Compound, Symmetry, Case, Method, κ-weighted median phonon group velocity for transport along the least conductive direction [km s⁻¹], Median heat-carrier lifetime in the least thermally conductive direction [ps]
K₃CeY₂Se₆, C2/m, at 600 kelvin, r2SCAN+rVV10, 0.97, 5.0